Simulation summary

Formula  Space group  System  Theory  Remark  Result
monoclinic Sr₂Nb₂O₇  C2/m, monoclinic  neutral vacancy on the niobium sublattice, 33-site supercell  DFT-PBEsol  doubtful: the cell isn't fully relaxed  net spin magnetisation per cell 3 μ_B; largest atomic spin magnetic moment 0.592 μ_B
orthorhombic FrY₂F₇  Cmmm, orthorhombic  sulfur atom occupying a fluorine lattice site (site 2 of 3), substitution level 1/21  EV93  -  net spin magnetisation per cell 1.006 μ_B